First-principles data

Si-O bond-breaking step in wet etching of low-k SiCOH (modeled by the Si(CH₃)(OH)₂-OSi(OH)₃ cluster) by aqueous HF₂⁻, with 3 extra explicit water molecules and 1 M etchant, via an associative route by LC-ωPBE-D3(BJ)/SMD//B3LYP-D4 (remark: this method missed its lab check) -> Gibbs energy of the reactant complex relative to the separated reactants (25 °C) 3.0 kJ/mol
ligand redistribution PtHF₅(g) + SiH₄(g) → PtH₂F₄(g) + SiH₃F(g) by PBE0-D3(BJ)//ωB97X-D3(BJ) (remark: not checked against measurements; a species has a lower, rearranged form; strong spin-orbit coupling is left out) -> reaction enthalpy at 298 K -554.5 kJ/mol
O vacancy near the interface of ZrO₂/SiO₂ on Si(001), 0.8 Å into amorphous SiO₂ from interface 3 (second SiO₂/ZrO₂ interface), site bonded to 1 Si and 2 Zr by DFT-r2SCAN (remark: one site in one model; a nearby site is lower; a lower state of another sort isn't counted; not converged with the cell's size; the same calculation in HSE06 missed its lab check) -> transition level above valence band of Si (+2/0) 0.05 eV
Al(CH₃)₃* → Al(CH₃)₂* + CH₃* on Al/Rh-terminated RhAl(110) with 15.8 Rh/nm² preadsorbed, surface cell area 1.01 nm² by optB88-vdW//rev-vdW-DF2 (remark: the same calculation in rev-vdW-DF2 missed its lab check on clean surfaces' barriers; a bond is so stretched that an adsorbate may be little more than its pieces; an adsorbed state may be short-lived; it may split as it lands; only an estimate, as no saddle converged; further bonds break past the saddle) -> activation barrier from the adsorbed reactant 0.08 eV
amorphous InGaO_x (In/Ga = 1/5), 14 O atoms (those within 4 Å of the defect) at interstitial H (charge -1; as H on metal; nearest metals Ga at 1.5 Å, Ga at 2.7 Å, Ga at 2.8 Å, Ga at 2.9 Å and Ga at 3.1 Å) by DFT-r2SCAN (remark: not checked against measurements; a learned potential made the glass; usually not the lowest form at this charge; without the cell's charged background, about 0.2 eV higher per unit of positive charge) -> mean initial-state O 1s binding-energy shift (relative to the same atoms without the defect) -0.14 eV
the aqueous cleavage of the Si-N bond of Si(OH)3-NHSiH3 (a cluster model of silicon nitride) by OH⁻, 4 further explicit waters, etchant at 1 mol/L, associative path by r2SCAN-D4/SMD//B3LYP-D4 (remark: this method missed its lab check; in ωB97M-V/SMD it lies below a neighboring minimum, so is no barrier from that side) -> Gibbs energy of the third transition state relative to the separated reactants (Si-N breaks and H transfer, 25 °C) 19.1 kJ/mol
amorphous Ga-Zn oxide (Ga:Zn = 2:1), O atom (bonded to 3 Ga at 1.85 to 1.98 Å), defect-free, quenched sample 7 by r2SCAN with semicore states (remark: such values missed their lab check; a learned potential made the glass) -> quadrupole coupling C_Q of ¹⁷O 5.72 MHz
wurtzite zinc(II) oxide, Al-Cu pair (Al_Zn–Cu_Zn), charge state 0 by DFT-r2SCAN -> Bader charge of O (one atom 1.2 Å from the defect's centre) -1.45 e, Bader charge of O (one atom 2.4 Å from the defect's centre) -1.25 e, Bader charge of O (one atom 2.5 Å from the defect's centre, the lower in value of 2 sorts there) -1.43 e, Bader charge of O (one atom 2.5 Å from the defect's centre, the higher in value of 2 sorts there) -1.25 e, Bader charge of O (one atom 2.6 Å from the defect's centre) -1.44 e, Bader charge of Zn (one atom 2.6 Å from the defect's centre) 1.28 e